Calculated properties

compound  system  theory  remark  log10 of the backward rate constant (s⁻¹) at 400 °C
amorphous WO3 with 4.1 × 10¹⁴ OH/cm² (model of W native oxide)  reaction [C4H9S]* + MoO2Cl2 → Cl* + [C4H9S]MoO2Cl at a full inhibitor layer of butanethiol (bound by BuSH + OH* → C4H9S* + H2O; 4.1 per nm²), less one molecule per cell,, 1.46 nm² cell, gas at 10 Pa  transition-state theory on HSE06-D3(BJ)//r2SCAN+rVV10  not checked against measurements; from a constrained structure, not a true saddle; in the adsorbed product the ligand only bridges to the surface; one patch of a glass that a learned potential made; other bonds change too; with estimated vibrations  9.9